Calculations on S substituting for I in LaFBrI [R3m] (1 in 7) with r2SCAN+D3(BJ) yield an a of 4.253 Å, a unit-cell edge length c of 22.28 Å, an avg. dopant–NN distance (6 neighbors) of 2.981 Å and a volume change per atom of -0.468 %. Calculations on tetragonal intermetallic Hf$_2$TiGa$_2$(100) [#127] (film 10.4 angstroms in thickness) with r2SCAN+D3(BJ)-ATM yield a calculated band gap E$_g$ of 0.00 eV. Calculations on tetragonal intermetallic Ti$_5$AlPb$_2$ [#140] with DFT (LDA) (remark: doubtful: it includes the strain energy of another functional's geometry) yield an E$_{form}$ of -0.26 eV/atom. With DFT-PBEsol, we obtain for orthorhombic rubidium gadolinium copper sulfide (RbGd$_2$CuS$_4$) [#63] a calculated largest gap near E$_F$ of 0.770 eV and a calculated occupied-unoccupied gap of 0.770 eV. Calculations on Pt$_{Fe}$ in tetragonal intermetallic FeMnAl$_2$ [#123] (site fraction 1/8) with DFT-r2SCAN (remark: doubtful: the cells may be in different spin or electronic states, so their differences needn't come from the stated change) yield a density of states within about 0.4 eV of the Fermi energy of 0.547 states/eV per atom, a degree of spin polarisation around E$_F$ of -36.25 %, a cell spin magnetic moment of 23.39 μB and a maximum atom-resolved spin moment of 3.329 μB. With DFT-PBEsol, we obtain for Hf$_{Ti}$ (site 1 of 2) in monoclinic titanium vanadium chromium carbide (Ti$_3$V$_2$CrC$_6$) [#12] (site fraction 1/6) (remark: doubtful) an a of 15.45 Å, a unit cell dimension b of 2.982 Å, a unit-cell edge length c of 5.178 Å, an avg. dopant–NN distance (6 neighbors) of 2.194 Å and a volume change per atom of 2.351 %. With r2SCAN+D3(BJ)-ATM+SOC, we obtain for CuAlGe [F-43m] a density of states within about 0.2 eV of the Fermi energy of 0.231 states/eV per atom and a mean Fermi velocity ⟨v$_F$⟩ of 9.935 10⁵ m/s. Calculations on neutral Rh$_{Hf}$ (next to 9 Hf and 4 Rh) in tetragonal intermetallic Hf$_4$RhCu [#123] (supercell size: 24 atoms) with HSEsol yield a density of states within about 0.4 eV of the Fermi energy of 0.536 states/eV per atom. Calculations on orthorhombic lithium ozonide(100) [#44] (film 5.4 angstroms in thickness) with DFT-HSE06 yield a calculated band gap E$_g$ of 1.60 eV. With HSE06+D3(BJ), we obtain for a neutral Sb-on-In antisite (site 1 of 2) in BiIn2Sb3Te9 [P1] (30-atom cell, from the pure elements) (remark: doubtful: it includes the strain energy of another functional's geometry) a defect formation enthalpy ΔH$_f$ of 0.47 eV. With DD-RSH-CAM, we obtain for neutral Va$_{Bi}$ (site 2 of 4) in trigonal Bi$_4$Sb$_2$Se$_3$Te$_6$ [#156] (supercell size: 45 atoms) a calculated largest gap near E$_F$ of 0.358 eV and a calculated occupied-unoccupied gap of 0.000 eV. With r2SCAN+D3(BJ), we obtain for the (10$\bar{1}$0) face of rhombohedral magnesium yttrium nitride (MgY$_3$N) [#167] (film 3.9 angstroms in thickness) a workfunction of 2.84 eV. Calculations on hexagonal ordered Cr$_2$In$_{0.5}$Al$_{0.5}$C [#187] with DFT-PBEsol yield a density of states within about 0.2 eV of the Fermi energy of 0.888 states/eV per atom, a G$_H$ of 124.2 GPa, an E$_{VRH}$ of 305.9 GPa, a second-order elastic constant C$_{11}$ of 358.2 GPa, a second-order elastic constant C$_{12}$ of 94.61 GPa and a second-order elastic constant C$_{13}$ of 114.7 GPa. Calculations on fluorite-type PtIn$_2$(311) (film 5.8 angstroms in thickness) with r2SCAN+SOC (remark: doubtful: it includes the strain energy of another functional's geometry) yield a γ$_{surf}$ of 1.19 J m⁻². Calculations on monoclinic Ga$_5$AlN$_3$Sb$_3$(010) [#8] (film 11.1 angstroms in thickness) with DFT-HSE06 yield an E$_{vac}$ − E$_{CBM}$ of 3.70 eV. With PET-MAD-S 1.6 (machine-learned potential), we obtain for monoclinic intermetallic La$_4$Pd$_4$ZnSn$_3$ [#6] a G$_H$ of 21.95 GPa, an E$_{VRH}$ of 58.99 GPa, a frequency of the highest optical mode at Γ in the computed cell of 165.9 cm-1, a mixing enthalpy with respect to Pnma LaPdZn and Pnma LaPdSn of 16.91 meV per atom, a ν$_H$ of 0.344 and a longitudinal sound velocity v$_l$ (polycrystalline) of 3.374 km s⁻¹. Calculations on orthorhombic ordered Sr$_4$CdInSn$_{1.5}$Si$_{0.5}$ [#42] with PET-OMAD-S (machine-learned potential) yield a polycrystalline transverse sound velocity of 1.888 km s⁻¹ and a Debye temperature (elastic) of 194.6 K. With DFT-r2SCAN, we obtain for the (100) surface of IrPtNi2Al4 [I4mm] (6.1 Å film) a workfunction of 4.92 eV. With DFT-PBEsol, we obtain for the (010) face of orthorhombic potassium silver vanadium sulfide (K$_2$AgVS$_4$) [#70] (film 6.4 angstroms in thickness) a calculated smallest direct gap of 1.319 eV. Calculations on orthorhombic ordered Sn$_{0.6}$Si$_{0.2}$Ge$_{0.2}$ [#74] with GFN1-xTB (tight binding) yield a frequency of the highest optical mode at Γ in the computed cell of 343.0 cm-1 and a mixing enthalpy with respect to Imma Sn$_3$Si$_2$ and Imma Sn$_3$Ge$_2$ of -47.13 meV per atom. Calculations on neutral Ir$_{Cu}$ in rhombohedral intermetallic Mg$_2$IrCu$_3$ [#166] (24-atom supercell, elemental reference states) with DFT-PBEsol yield a defect formation enthalpy ΔH$_f$ of 0.22 eV. With DFT-PBEsol, we obtain for tetragonal RbK2ReO4 [I-4] an a of 6.236 Å, a mass density of 4.477 g cm⁻³, an average nearest-neighbor distance of 2.154 Å and an average bond length from K to its 4 closest atoms of 2.668 Å. With DFT-PBEsol, we obtain for Zn$_{Cd}$ (next to 4 Te) in trigonal PbCd$_2$STe$_2$ [#156] (site fraction 1/8) an energy of substitution of 0.08 eV. Calculations on neutral Ca$_{i}$ in alpha-CaB$_2$H$_8$ [#70] (44-atom supercell, elemental reference states) with SevenNet-0 (machine-learned potential) yield a defect formation enthalpy ΔH$_f$ of -2.56 eV. Calculations on the (110) surface of BaCrO4 [I41/amd] (8.3 Å film) with DFT-HSE06 yield an ionisation energy of 7.85 eV. Calculations on the (11$\bar{2}$0) face of rhombohedral titanium ruthenium antimonide (Ti$_2$Ru$_3$Sb$_2$) [#160] (film 10.9 angstroms in thickness) with HSEsol yield an E$_{vac}$ − E$_{CBM}$ of 3.97 eV. With r2SCAN+rVV10, we obtain for monoclinic intermetallic La$_2$Ni$_2$Ga [#15] a density of states within about 0.2 eV of the Fermi energy of 0.663 states/eV per atom. With DFT-r2SCAN, we obtain for Hf7ZrSi2C4 [Cm] an atomic volume of 15.5 Å³ per atom. With PBEsol+U, we obtain for tetragonal tantalum vanadium oxide (Ta$_2$VO$_6$) [#136] (remark: not the ground state) a maximum atom-resolved spin moment of 2.544 μB. Calculations on the (100) face of monoclinic lithium gold sulfide (LiAuS$_2$) [#12] (film 13.4 angstroms in thickness) with DFT-HSE06 yield an E$_{vac}$ − E$_{CBM}$ of 5.27 eV. Calculations on the (10-10) surface of Zr6PdTe2 [P-62m] (6.7 Å film) with HISS yield a workfunction of 3.78 eV. With r2SCAN+rVV10, we obtain for neutral Va$_{Ni}$ in hexagonal intermetallic HfPdNiAl [#186] (32-atom supercell, elemental reference states) a defect formation enthalpy ΔH$_f$ of 2.17 eV.